DFT results

Q: What does hybrid DFT (HSE06) give for the manganese–gallium complex (Mnᵢ–Ga_Si) in diamond cubic Si [Fd-3m] (charge 0, spin 2, about Cs symmetry, nucleus: Si with 4 Si at 2.33 to 2.42 Å and 1 Mn at 2.49 Å, 2.49 Å from the atom with the most spin, mean of 2 alike)?
A: The Voronoi atomic spin population ρ is 0.031 electrons, the N_s↑ − N_s↓ in the atom's PAW sphere is -0.003 electrons, the PAW-sphere p spin population of the atom is 0.010 electrons and the N_d↑ − N_d↓ in the atom's PAW sphere is 0.003 electrons.

Task: estimate the DD-PBE0 on HSE06 geometries result for manganese incorporated on the zinc sublattice (Mn_Zn) in wurtzite ZnO [P6₃mc] (charge 0, spin 5/2, about C3v symmetry, nucleus: Mn with 4 O at 2.03 to 2.04 Å, part of the defect and with the most spin).
Answer: Voronoi atomic spin population ρ 4.619 electrons

Q: What does DD-PBE0 on HSE06 geometries give for the manganese–arsenic complex (Mn_Ga–As_N) in wurtzite GaN [P6₃mc] (charge -1, spin 5/2, about C3v symmetry, nucleus: Mn with 3 N at 2.05 Å and 1 As at 2.35 Å, part of the defect and with the most spin)?
A: The Voronoi atomic spin population ρ is 4.414 electrons.

Q: What does hybrid DFT (HSE06) give for the vacancy–sulfur complex (Va_Si–S_C) in 4H-SiC [P6₃mc] (4H polytype, charge +1, spin 3/2, on the hexagonal site of Si and the quasi-cubic site of C, about Cs symmetry, nucleus: Si with 4 C at 1.85 to 1.90 Å, 1.85 Å from the atom with the most spin, mean of 2 alike) (remark: a state with opposed spins is lower; the ground state is unsure)?
A: The Voronoi atomic spin population ρ is 0.012 electrons, the N_s↑ − N_s↓ in the atom's PAW sphere is -0.004 electrons, the PAW-sphere p spin population of the atom is -0.008 electrons and the N_d↑ − N_d↓ in the atom's PAW sphere is 0.011 electrons.

Task: estimate the r2SCAN on HSE06 geometries result for Mo on In's site next to interstitial F in bixbyite In2O3 [Ia-3] (charge 0, spin 1, on the In site with 6 O at a mean 2.19 Å, about C1 symmetry, nucleus: F with 1 Mo at 2.07 Å, 2 In at 2.23 to 2.31 Å and 2 O at 2.33 to 2.37 Å, part of the defect, 2.07 Å from the atom with the most spin).
Answer: Voronoi atomic spin population ρ 0.029 electrons

Task: estimate the PBEsol on HSE06 geometries result for Nb on Hf's site next to S on O's site in monoclinic HfO2 [P21/c] (charge -1, spin 1, on the O site with 3 Hf at a mean 2.08 Å, about C1 symmetry, nucleus: Hf with 6 O at 2.04 to 2.34 Å and 1 S at 2.37 Å, 4.41 Å from the atom with the most spin).
Answer: Voronoi atomic spin population ρ 0.027 electrons

Task: estimate the PBEsol on HSE06 geometries result for zinc incorporated on the yttrium sublattice (Zn_Y) in cubic Y₂O₃ (charge +2, spin 3/2, on the Y site with 6 O at a mean 2.28 Å, about C3 symmetry, nucleus: Y with 6 O at 2.20 to 2.39 Å, 2.39 Å from the atom with the most spin, mean of 3 alike) (remark: a lower, rearranged state exists; the ground state is unsure).
Answer: Voronoi atomic spin population ρ -0.005 electrons

Q: What does r2SCAN on HSE06 geometries give for germanium incorporated on the phosphorus sublattice (Ge_P) in zinc blende GaP (charge 0, spin 1/2, about C1 symmetry, nucleus: Ga with 3 P at 2.36 to 2.37 Å and 1 Ge at 2.38 Å, 2.38 Å from the atom with the most spin) (remark: sensitive to the k-mesh)?
A: The Voronoi atomic spin population ρ is 0.000 electrons.

Q: What does PBEsol on HSE06 geometries give for vanadium incorporated on the silicon sublattice in beta-Si₃N₄ [P6₃/m] (charge 0, spin 1/2, about Cs symmetry, nucleus: Si with 4 N at 1.72 to 1.73 Å, 3.08 Å from the atom with the most spin)?
A: The Voronoi atomic spin population ρ is 0.004 electrons.

Task: estimate the PBEsol on HSE06 geometries result for interstitial Mn in zinc-blende SiGe [F-43m] (an ordered alloy, charge 0, spin 3/2, about C3v symmetry, nucleus: Ge with 4 Si at 2.38 to 2.40 Å, 4.9 Å from the atom with the most spin) (remark: the ground state is unsure).
Answer: Voronoi atomic spin population ρ 0.024 electrons

Q: What does r2SCAN on HSE06 geometries give for yttrium incorporated on the tin sublattice (Y_Sn) in cassiterite (SnO₂) (charge +1, spin 1, about C2v symmetry, nucleus: Sn with 6 O at 2.06 to 2.07 Å, 3.7 Å from the atom with the most spin, mean of 2 alike)?
A: The Voronoi atomic spin population ρ is -0.001 electrons.

Q: What does hybrid DFT (HSE06) give for Nb on Zr's site next to a vacancy of O in monoclinic ZrO2 [P21/c] (charge -1, spin 1, on the O site with 4 Zr at a mean 2.21 Å, about C1 symmetry, nucleus: Zr with 7 O at 2.05 to 2.29 Å, 3.43 Å from the atom with the most spin)?
A: The Voronoi atomic spin population ρ is 0.010 electrons, the N_s↑ − N_s↓ in the atom's PAW sphere is 0.002 electrons and the N_d↑ − N_d↓ in the atom's PAW sphere is 0.007 electrons.

Q: What does DD-PBE0 on HSE06 geometries give for palladium incorporated on the titanium sublattice (Pd_Ti) in rutile (TiO₂) (charge -2, spin 1, about D2h symmetry, nucleus: Ti with 6 O at 1.86 to 2.03 Å, 3.53 Å from the atom with the most spin, mean of 4 alike)?
A: The Voronoi atomic spin population ρ is 0.027 electrons.

Q: What does DD-PBE0 on HSE06 geometries give for Si on La's site in hexagonal La2O3 [P-3m1] (charge 0, spin 1/2, about Cs symmetry, nucleus: Si with 4 O at 1.65 to 1.68 Å, part of the defect, 3.95 Å from the atom with the most spin) (remark: this charge is never the stable one; probably depends on the cell's size)?
A: The Voronoi atomic spin population ρ is 0.004 electrons.

Q: What does DD-PBE0 on HSE06 geometries give for the carbon–boron complex (C_N–B_Al) in wurtzite AlN (charge +2, spin 1/2, about Cs symmetry, nucleus: Al with 4 N at 1.88 to 1.93 Å, 4.97 Å from the atom with the most spin, mean of 2 alike)?
A: The Voronoi atomic spin population ρ is 0.002 electrons.

Task: estimate the PBEsol on HSE06 geometries result for the hydrogen–tin complex (Hᵢ–Sn_Ge) in Ge-I (at the measured lattice, charge 0, spin 1/2, about C3v symmetry, nucleus: Ge with 1 H at 1.64 Å, 3 Ge at 2.45 Å and 1 Sn at 2.84 Å, 2.84 Å from the atom with the most spin) (remark: this charge is never the stable one; not a gapped ground state in this method; sensitive to the k-mesh).
Answer: Voronoi atomic spin population ρ 0.018 electrons